| Crystal | Symmetry | Case | Functional | Remark | Result |
|---|---|---|---|---|---|
| surface-hydroxylated α-Al2O3(0001) with bridge-bonded OH at an areal density of 15.3 nm⁻² | - | band of the O-H stretch of weakly hydrogen-bonded OH bonded to two Al and Mo (one mode per cell) at the reacting site after the step O-H* + O-MoF5* → (O)2MoF4* + HF (earlier: MoF6 binds at O-H and loses F as HF), in-plane cell area of 1.4 nm² | r2SCAN+rVV10 | such values missed their lab check in r2SCAN+rVV10; the product may have lower forms; rough for a hydrogen-bonded group | Morse-estimated fundamental ν_01 3573 cm^-1 |
| periclase (MgO) | - | Mg-site Ge | DD-RSH-CAM | - | Ge–O nearest-neighbour bond length for charge +2 1.91 Å; magnitude of the Ge displacement from its lattice site for defect charge +2 0.01 Å; Ge–O nearest-neighbour bond length for charge 0 2.22 Å; magnitude of the Ge displacement from its lattice site for defect charge 0 0.00 Å |
| the gas-phase reaction Cu(mmp) → Cu + mmp | - | mmp: 1-methoxy-2-methyl-2-propoxo | a collision-limit estimate on PBE0-D3(BJ) | not checked against measurements | log10 of an upper bound on the high-pressure rate constant in s⁻¹ at 200 °C -10.8; log10 of an upper bound on the high-pressure rate constant in s⁻¹ at 300 °C -6.0; log10 of an upper bound on the high-pressure rate constant in s⁻¹ at 400 °C -2.6 |
| oxygen vacancy near the a-Al2O3/a-In3GaZn2O8 interface | - | 2.3 Å from interface 1 in a-In3GaZn2O8, coordinated by 2 Ga and 1 Zn | hybrid DFT (HSE06) | one site in one model; this method missed its lab check | Fermi-contact term A_iso for Ga-69, atom of highest spin density, q = +1 1742.1 MHz |
| a-InGaZnO4 at a low density of 5.24 g/cm³ | - | hydroxyl's O at interstitial H (charge +1) | LAK ΔSCF on r2SCAN geometries | a learned potential made the glass; without the cell's charged background, about 0.2 eV higher per unit of positive charge; some sites aren't minima in HSE06; some sites include a lasting rearrangement of the glass | O 1s BE shift vs. the defect-free film's O mean (average of 31 sites) 1.72 eV; O 1s core-level shift (CLS) from the mean O 1s BE of the defect-free film, minimum across 31 sites 0.63 eV; maximum ΔE_B(O 1s) over 31 sites, referenced to the mean for O in the defect-free film 2.32 eV; O 1s core-level binding energy shift relative to the O average in the defect-free film, averaged over the 5 sites bonded to 1 Ga and 1 Zn 1.68 eV; average O 1s chemical shift for oxygen bonded to 2 In (4 sites, relative to the mean oxygen binding energy in the defect-free film) 1.26 eV; O 1s core-level binding energy shift relative to the O average in the defect-free film, averaged over the 6 sites bonded to 2 In and 1 Zn 1.52 eV |
| hydroxyl-terminated monoclinic-phase HfO2(001) carrying 7.6 bridging OH groups per nm², after 1.9 OH groups per nm² were each replaced by one F | - | surface area of 1.05 nm² per cell | r2SCAN+rVV10 | from a provisional projection | ICOHP_avg,before of retained Hf–O back bonds for surface Hf that ends up bonded to 1 added F -4.76 eV; final-state average ICOHP of the unbroken back bonds to O of surface Hf atoms having 1 added F neighbors -4.83 eV |
| cubic AlRu | #221 | free-standing wire, 0.48 nm across and running along [100],, 4 atoms per unit cell, composition Al2Ru2, T = 300 K, transport along the wire axis | DFT (r2SCAN) | not checked against measurements; a lower magnetic state may have been missed | ballistic conductance 3.91 G₀; ballistic electrical conductance divided by cross-section area 1.70 ×10¹⁵ S/m²; ballistic conductance per area normalized to the bulk value 1.34; conductivity relative to bulk at the same constant relaxation time 1.13 |
| clean (110) surface of tungsten | - | reaction C6H6N* + H2 → aniline + H* at a full inhibitor layer of aniline (bound by aniline → C6H6N* + ½ H2; 2.0 per nm²), A = 1.48 nm² per cell | r2SCAN+rVV10 | this method missed its lab check on layers' densities and losses; a barrierless path may exist; includes a rearrangement of the surface; the adsorbed molecule has a nearly broken bond; the saddle covers only part of the step | activation barrier from the adsorbed state 0.24 eV |
| Cr in hcp Ru at the symmetric tilt grain boundary with boundary plane (10-12) and rotation axis [1-210] | - | solute swapped for a Ru atom 1.3 Å from the plane of the boundary, one per 0.69 nm² of boundary area | DFT (r2SCAN) | this method missed its lab check | solute segregation energy, referenced to a substitutional site in bulk Ru (negative values favour segregation) -0.13 eV |
| atomic Br adsorbed on Si-terminated ZrSi2(021) (axes c < a < b) | - | - | RPBE//rev-vdW-DF2 | the same calculation in rev-vdW-DF2 missed its lab check | ΔE_ads (negative for stable adsorption) -2.93 eV; energy of formation from HBr(g) and H2(g) -1.34 eV |
| amorphous In-Ga-O with In:Ga = 2:1 | - | O vacancy (charge +1; the missing O was bonded to 4 In; nearest metals In at 2.1 Å, In at 2.1 Å, In at 2.4 Å, In at 2.4 Å and Ga at 3.8 Å) | hybrid DFT (HSE06) | not checked against measurements; a learned potential made the glass; it may ionize in a larger cell | energy of charge state q minus the mean energy of states q−1 and q+1 (q is never stable when positive) -0.09 eV |
| an O vacancy with added F near the interface of amorphous HfO2 on amorphous InGa3Zn2O8 | - | 6.3 Å into the amorphous InGa3Zn2O8 from interface 1 | hybrid DFT (HSE06) | one site in one model; a nearby site is lower; a lower state of another sort isn't counted; a lower structure may be missing; includes a wider rearrangement of the stack; not checked against measurements | energy released on binding a free F atom, with the Fermi level at the valence-band maximum of amorphous InGa3Zn2O8 3.73 eV; energy required to remove the F atom to a free atom, with the Fermi level at midgap of amorphous InGa3Zn2O8 5.16 eV |
| interstitial hydrogen in amorphous indium gallium zinc oxide (In:Ga:Zn = 2:1:3) | - | 162-atom supercell, sample 6 | HISS + transition-state theory with r2SCAN prefactors | a learned potential made the glass; the activation energy is too high, to judge by measurements | activation energy E_a for diffusion of the defect with charge +1 between 100 and 400 °C 1.50 eV; base-10 logarithm of the diffusivity prefactor D_0 in cm²/s in the +1 charge state, 100–400 °C -1.0 |
| gas-phase ion-pair formation e⁻ + MoCpH2 → MoCpH⁺ + H⁻ + e⁻ | - | - | r2SCAN-D4//ωB97X-D3(BJ) | not checked against measurements | thermodynamic energy threshold E_thr at 0 K 8.41 eV |
| extra K atom in organosilicate glass (SiCOH) with one methyl group to each Si | - | q = +1, cell-to-cell mean | r2SCAN+rVV10 on r2SCAN geometries | not checked against measurements; the glass is a bond-switching model | migration barrier over 10 Å from the lowest-energy site 0.59 eV |
| O2_i molecule in a-In-Ga-Zn-O at an In:Ga:Zn atomic ratio of 2:1:2 | - | charge -1, as a superoxide ion, with O bonded to In at 2.36 Å, and O bonded to Zn at 2.07 Å, In at 2.41 Å | DFT (r2SCAN) | a learned potential made the glass | d(O–O) 1.317 Å; ω_max of the defect (harmonic, host fixed) 1188 cm^-1; average Bader charge of those O atoms -0.41 e |
| amorphous Ga-Zn-O with Ga:Zn = 1:5 | - | O atom (bonded to 2 Ga and 1 Zn; 2.94 Å from the defect) at an O vacancy holding two H (charge 0; as two H on metals; the missing O was bonded to 2 Ga and 1 Zn; nearest metals Ga at 1.7 Å, Zn at 1.9 Å, Ga at 2.9 Å, Zn at 3.4 Å and Zn at 3.6 Å) | LAK on r2SCAN geometries | such values missed their lab check; a learned potential made the glass; includes a lasting rearrangement of the glass | ¹⁷O quadrupole coupling C_Q (eQV_zz/h) 4.55 MHz |
| fluorinated (-111)-oriented slab of monoclinic ZrO2 with 18.0 × 10¹⁴ fluorine atoms per cm² | - | reaction Zr* + 4 F* + 4 Zn(C2H5)2(g) → Zr vacancy + Zr(C2H5)4(g) + 4 ZnF(C2H5)(g) at a top Zr atom (originally bonded to already come out onto the surface, 6.4 Å from its site, and has 6 F), for a reconstructed variant of the surface, lateral cell area 1.33 nm² | HSE06-D3(BJ)//r2SCAN+rVV10 | r2SCAN+rVV10 missed its lab check on which materials etch; the surface has many rebuilt forms, and lower ones may exist; the surface is metastable, as it has a lower form | overall reaction energy, normalized per atom removed 7.43 eV |
| the reactant complex of the gas-phase ligand exchange MoO2I2 + SiH3N(CH3)2 → MoO2(N(CH3)2)I + SiH3I | - | singlet | PW6B95-D3(BJ)//ωB97X-D3(BJ) | not checked against measurements | enthalpy change from the free reactants at 298 K -46.6 kJ mol⁻¹ |
| Sc,Nb:HfO2, orthorhombic Pbcn, 12.5% Sc + 12.5% Nb on cation sites | - | 0 GPa, Hf24Sc4Nb4O64 quasirandom supercell, single configuration | r2SCAN+rVV10 | not checked against measurements | short lattice constant of the pseudocubic cell 4.873 Å; intermediate pseudo-cubic cell parameter 5.184 Å; longest pseudocubic axis 5.706 Å |
| amorphous SiO2 with a surface OH density of 4.1 nm⁻² | - | O atom (in CO2; bonded to C) of reacted CO2 (inserted into a surface Si-O bond), coverage = 0.69/nm2 | r2SCAN on r2SCAN+rVV10 geometries | one small patch, and a learned potential made the glass; the surface is metastable, as it has a lower form; other products may be lower | net Bader charge of the oxygen atom in the ground state -1.20 e; Bader charge of O with the core hole (hole charge included) -0.67 e; number of electrons gained by the adsorbate on core-hole formation from Bader analysis, which overestimates the charge transfer 0.29 |
| monoclinic (P21/c) Hf0.5Zr0.5O2 | - | clamped to the polar phase's (001) plane at 0% biaxial strain, in its own lowest orientation, one quasi-random Hf16Zr16O64 cell | r2SCAN+rVV10 | not checked against measurements | short lattice constant of the pseudocubic cell 5.040 Å; intermediate pseudo-cubic cell parameter 5.250 Å; longest pseudocubic axis 5.259 Å |
| amorphous In-Ga-Zn oxide (In:Ga:Zn = 3:1:2) | - | O atom (bonded to 1 In, 1 Ga and 2 Zn; 3.16 Å from the defect) at an O vacancy (charge +2; the missing O was bonded to 3 In and 1 Zn; nearest metals Zn at 1.9 Å, In at 1.9 Å, In at 2.6 Å, In at 2.9 Å and In at 3.0 Å) | DFT (r2SCAN) | not checked against measurements; a learned potential made the glass; without the cell's charged background, about 0.2 eV higher per unit of positive charge; with the core hole its sign may differ | O 1s BE shift (initial state only) vs. mean O BE of the defect-free film 0.30 eV; initial-state oxygen 1s core-electron binding energy minus that of the same atom without the defect -0.19 eV |
| breaking of the Si-N bond by HF2⁻(aq) in SiN_x modeled as the cluster Si(NH2)2F-NHSiH3 | - | no further explicit waters, etchant at 1 mol/L, associative path | DLPNO-CCSD(T)/CBS//B3LYP-D4 plus ωB97M-V/SMD solvation | this method missed its lab check; the change with temperature is unreliable; probably overstates the barrier, as another protonated group would leave first; with so few waters the separated reactants lie too high, so the etchant seems too reactive; ωB97M-V's Si-N barriers are far below those from measured etch rates | log10 of the pseudo-first-order Eyring rate constant per bond in s⁻¹ at 80 °C and 1 mol/L etchant 5.9 |
| H/Si(100)-(2×1) at 1 ML coverage (one H on each dimerized Si) | - | band of the symmetric Hf-Cl stretch of Cl bonded to Hf (one mode per cell) at the reacting site after the step Si-H* + HfCl4 → Si-HfCl3* + HCl, in-plane cell area of 1.2 nm² | r2SCAN+rVV10 | not checked against measurements; this method's intensities are noisy on Si and Ge, and weak ones by twofold or more; the product may have lower forms | IR band intensity per simulation cell (electric field along the surface normal) 8.1 km/mol |
| gaseous HfF(OH)2⁺ | - | singlet, cation of: fluorodihydroxohafnium | ωB97X-D3(BJ) | - | Hf-F internuclear distance 1.872 Å; Hf–O distance (center to ligand) 1.864 Å; ∠F–Hf–O 112 °; O–Hf–O angle 114 ° |
| amorphous In-Ga-Zn oxide (In:Ga:Zn = 1:2:1) | - | O atom (bonded to 1 In, 1 Ga and 1 Zn at 1.79 to 2.05 Å), defect-free, quenched sample 4 | HSE06 on r2SCAN geometries | such values missed their lab check; a learned potential made the glass | ¹⁷O quadrupole coupling C_Q (eQV_zz/h) 5.26 MHz |
| O vacancy close to the interface between SiO2 and 4H-SiC(11-20) | - | 3.1 Å into the amorphous SiO2 from interface 1, at a site bonded to 2 Si, Fermi level at the VBM of 4H-SiC, against O2 molecules | HISS | one site in one model; not checked against measurements | E^f (q = 0) 5.46 eV |
| second intermediate in the aqueous cleavage of the Hf-O bond of HfF3-OSi(OH)3 (a cluster model of a silicate of Hf) by H2O2 (keeping its O-O bond) | - | 3 further explicit waters, etchant at 1 mol/L, a path on which the metal first binds the new group; at this point: with the bond whole and a new group other than water on the metal | B3LYP-D4/C-PCM | - | d(Hf–O) for the bond to the leaving group 2.295 Å |
| an intermediate of the gas-phase ligand exchange ZrCl4 + AlH(CH3)2 → ZrHCl3 + Al(CH3)2Cl | - | singlet, with both the old and the new bonds | r2SCAN-D4//ωB97X-D3(BJ) | not checked against measurements | enthalpy change from the free reactants at 298 K -94.1 kJ mol⁻¹ |
| clean CoSi2(111) with the surface stacking sequence Si/Co/Si | - | surface Si atom (bonded to 3 Co and 2 Si, and to Cl of the adsorbate; level with the adsorbate-free surface's top heavy atom) beside reacted SiMeCl3 (split into CH3Cl2Si (on Co and Si) and Cl (on Co and Si)), coverage = 0.91/nm2 | RPBE ΔSCF on r2SCAN+rVV10 geometries | its lab check passed, but had no case like this; other products may be lower | Si 2p3/2 core-electron binding energy (CEBE) from E_F on a scale anchored to one measured line 99.65 eV; Si 2p3/2 binding energy shift relative to the substrate peak 0.15 eV |
| gas-phase dissociative electron attachment e⁻ + MoCp(CO)(NO) → MoCp(CO)⁻ + NO | - | - | B2GP-PLYP-D3(BJ)//ωB97X-D3(BJ) | not checked against measurements; a ground state's spin is unsure | thermodynamic energy threshold E_thr at 0 K 3.26 eV |